r²SCAN gives GaIrSn (#64) a net moment of 0.00 μB/atom.
PBEsol gives the 1:1:1 As/CN/P-terminated Ge(111) surface (ε = +0.5%) a grafting energy of 0.299 eV per site.